Simulation summary

hybrid DFT (HSE06) predicts that the (100) surface of Li2Ag4P6O18·2H2O [P-1] (ending in AgO2 over H, from the bulk band edges) has an ionization potential of 6.97 eV.

hybrid DFT (HSE06) predicts that the (0001) W2MoSe6 surface [P3m1, #156] (Se-terminated, with W, Se, Se, W, Se and Se beneath, from the bulk band edges) has an ionization potential of 5.25 eV.

hybrid DFT (HSE06) predicts that the (100) Ta2NbO7F surface [Cmmm, #65] (terminated by 2 O, with Ta2NbO3F beneath, from the bulk band edges) has an ionization potential of 8.35 eV.

hybrid DFT (HSE06) gives the (110) surface of MgAl2O4 spinel [Fd-3m] (ending in half a plane of Al over O, from the bulk band edges) an ionization potential of 8.01 eV.

hybrid DFT (HSE06) predicts that the (102) LiPrO2 surface [P2_1/c, #14] (PrO-terminated, with O beneath, from the bulk band edges) (remark: 4f levels left out) has an ionization potential of 5.03 eV.

r2SCAN+rVV10 gives the (110) Ag2ZnGeTe4 surface [I-4, #82] (Te-terminated, with AgZn beneath, from the bulk band edges) an ionization potential of 5.58 eV.

r2SCAN+U gives the (0001) surface of NiPdF6 [R-3] (ending in half a plane of Ni over 3 F, from the bulk band edges) an ionization potential of 10.46 eV.

hybrid DFT (HSE06) gives the (11-1) Ba2SrTeO6 surface [C2/m, #12] (O-terminated, with SrTeO2 beneath, from the bulk band edges) an ionization potential of 5.95 eV.

hybrid DFT (HSE06) gives the (010) Ca2CrNbO6 surface [P2_1/c, #14] (terminated by 2 O, with Ca beneath, from the bulk band edges) an ionization potential of 6.73 eV.

hybrid DFT (HSE06) gives the (010) Rb2Pb4O7 surface [P-1, #2] (Rb2PbO2-terminated, with O beneath, from the bulk band edges) an ionization potential of 4.83 eV.

hybrid DFT (HSE06) gives the (100) ordered Mg0.75Cd0.25O surface [Pmn2_1, #31] (MgCdO2-terminated, with O beneath, from the bulk band edges) an ionization potential of 6.60 eV.

DFT (r2SCAN) predicts that the (100) surface of Ba2MgSi2O7 [P-421m] (ending in O over Ba, from the bulk band edges) has an ionization potential of 6.72 eV.

DFT (r2SCAN) gives the (101) surface of ThGeO4 [I41/amd] (ending in Th over 2 O, from the bulk band edges) an ionization potential of 5.34 eV.

hybrid DFT (HSE06) gives the (102) Cd2OSe surface [I-42d, #122] (Cd-terminated, with Cd2O2Se2 beneath, from the bulk band edges) an ionization potential of 6.15 eV.

hybrid DFT (HSE06) predicts that the (001) Gd2ZrO5 surface [Cmcm, #63] (Gd-terminated, with O beneath, from the bulk band edges) has an ionization potential of 4.87 eV.

r2SCAN+rVV10 predicts that the (110) ordered Hg0.25Zn0.75Se surface [Pmn2_1, #31] (HgSe-terminated, with ZnSe beneath, from the bulk band edges) has an ionization potential of 5.73 eV.